{"compound": "ordered In₀.₅Ga₀.₅As₀.₅Sb₀.₅(110) slab", "space_group": "#17", "system": "8.6 Å thick", "method": "r²SCAN+rVV10+SOC", "remark": "doubtful: it includes the strain energy of another functional's geometry", "surface energy [J/m2]": 0.59}
{"compound": "V₃PO₇(112̄0) slab", "space_group": "#160", "system": "12.0 Å thick", "method": "r2SCAN meta-GGA", "surface energy [J/m2]": 1.56}
{"compound": "ordered Hg₀.₄Zn₀.₆Se₀.₄Te₀.₆(112̄0) slab", "space_group": "#160", "system": "8.6 Å thick", "method": "PBEsol+U", "remark": "doubtful: it includes the strain energy of another functional's geometry", "surface energy [J/m2]": 0.27}
{"compound": "Nb4SbSe8", "space_group": "F-43m", "system": "(001) surface, 5.3 Å film", "method": "PET-MAD-S 1.6 (machine-learned potential)", "surface energy [J/m2]": 0.24}
{"compound": "IrKS₂(112̄0) slab", "space_group": "#164", "system": "3.7 Å thick", "method": "MS-PBEl", "remark": "doubtful: it includes the strain energy of another functional's geometry", "surface energy [J/m2]": 0.56}
{"compound": "Ca2Ta2O7", "space_group": "C2/m", "system": "(110) surface, 16.3 Å film", "method": "r2SCAN meta-GGA", "surface energy [J/m2]": 0.85}
{"compound": "SrMg4Ga2", "space_group": "Cmmm", "system": "(100) surface, 6.8 Å film", "method": "PET-OMAD-S (machine-learned potential)", "surface energy [J/m2]": 0.80}
{"compound": "SnTi₂Ca₂O₈(110) slab", "space_group": "#12", "system": "15.8 Å thick", "method": "r2SCAN meta-GGA", "surface energy [J/m2]": 0.97}
{"compound": "ordered Cd₀.₄Hg₀.₄Zn₀.₂Te(100) slab", "space_group": "#119", "system": "6.8 Å thick", "method": "r2SCAN meta-GGA", "surface energy [J/m2]": 0.24}
{"compound": "Mo₃W₄Ta₄(110) slab", "space_group": "#12", "system": "8.9 Å thick", "method": "r2SCAN meta-GGA", "surface energy [J/m2]": 3.34}
{"compound": "ruthenium oxide(100) slab", "space_group": "#136", "system": "6.7 Å thick", "method": "DFT (PBEsol)", "surface energy [J/m2]": 1.69}
{"compound": "Ti4TaRu5", "space_group": "P4/mmm", "system": "(110) surface, 4.3 Å film", "method": "r²SCAN+SOC", "surface energy [J/m2]": 2.51}
{"compound": "Pb₃S₂Se(100) slab", "space_group": "#71", "system": "4.2 Å thick", "method": "DFT-LDA", "remark": "doubtful: it includes the strain energy of another functional's geometry", "surface energy [J/m2]": 0.36}
{"compound": "NiIrBaSi₂(100) slab", "space_group": "#119", "system": "6.0 Å thick", "method": "MACE-MPA-0 (machine-learned potential)", "surface energy [J/m2]": 1.03}
{"compound": "PtCuSrGe₂(100) slab", "space_group": "#119", "system": "10.7 Å thick", "method": "r2SCAN meta-GGA", "surface energy [J/m2]": 0.96}
{"compound": "Zn₂NiCo(110) slab", "space_group": "#225", "system": "6.0 Å thick", "method": "PET-OMat-S (machine-learned potential)", "surface energy [J/m2]": 1.64}
{"compound": "Cu₈Ag(101̄1) slab", "space_group": "#148", "system": "3.8 Å thick", "method": "DFT (PBEsol)", "surface energy [J/m2]": 1.91}
{"compound": "Co₂CaSi₂(100) slab", "space_group": "#139", "system": "7.7 Å thick", "method": "DFT (PBEsol)", "surface energy [J/m2]": 2.02}
{"compound": "Zn₂Pd₂Ca(100) slab", "space_group": "#139", "system": "8.2 Å thick", "method": "r²SCAN+D3(BJ)-ATM", "remark": "doubtful: it includes the strain energy of another functional's geometry", "surface energy [J/m2]": 1.27}
{"compound": "NaRbO(100) slab", "space_group": "#129", "system": "8.1 Å thick", "method": "DFT (PBEsol)", "surface energy [J/m2]": 0.29}
{"compound": "AlZn₂SrSi(100) slab", "space_group": "#107", "system": "6.4 Å thick", "method": "HSE12s", "remark": "doubtful: it includes the strain energy of another functional's geometry", "surface energy [J/m2]": 0.98}
{"compound": "Au₄Ti(100) slab", "space_group": "#87", "system": "9.7 Å thick", "method": "MS-B86bl", "remark": "doubtful: it includes the strain energy of another functional's geometry", "surface energy [J/m2]": 1.69}
{"compound": "La3IrPd2Sn3", "space_group": "P-62m", "system": "(10-10) surface, 19.6 Å film", "method": "BEEF-vdW", "remark": "doubtful: it includes the strain energy of another functional's geometry", "surface energy [J/m2]": 1.03}
{"compound": "Zn₂RuTi₃(101) slab", "space_group": "#123", "system": "8.8 Å thick", "method": "HISS", "remark": "doubtful: it includes the strain energy of another functional's geometry", "surface energy [J/m2]": 2.41}
{"compound": "orthorhombic magnesium tin nitride(100) slab", "system": "14.8 Å thick", "method": "DFT (PBEsol)", "surface energy [J/m2]": 1.68}
{"compound": "palladium monoselenide(112̄0) slab", "space_group": "#160", "system": "15.9 Å thick", "method": "DFT (PBEsol)", "surface energy [J/m2]": 0.56}
{"compound": "RuP₃(001) slab", "space_group": "#2", "system": "3.6 Å thick", "method": "PET-MAD-S 1.6+D3(BJ) (machine-learned potential)", "surface energy [J/m2]": 1.62}
{"compound": "ordered Mg₀.₂₅Cd₀.₅Hg₀.₂₅Te(112̄0) slab", "space_group": "#160", "system": "4.6 Å thick", "method": "HISS", "remark": "doubtful: it includes the strain energy of another functional's geometry", "surface energy [J/m2]": 0.22}
{"compound": "SrBaPBr(112̄0) slab", "space_group": "#160", "system": "4.5 Å thick", "method": "PET-OMat-S+D3(BJ) (machine-learned potential)", "surface energy [J/m2]": 0.62}
{"compound": "Ga₅Mn₂(100) slab", "space_group": "#127", "system": "13.0 Å thick", "method": "r²SCAN+rVV10", "remark": "doubtful: it includes the strain energy of another functional's geometry", "surface energy [J/m2]": 1.32}
{"compound": "La₅NS₄(112̄0) slab", "space_group": "#166", "system": "4.0 Å thick", "method": "r²SCAN+SOC", "remark": "doubtful: it includes the strain energy of another functional's geometry", "surface energy [J/m2]": 1.01}
{"compound": "La2Ru2Al", "space_group": "Immm", "system": "(100) surface, 6.0 Å film", "method": "r²SCAN+SOC", "remark": "doubtful: it includes the strain energy of another functional's geometry", "surface energy [J/m2]": 1.18}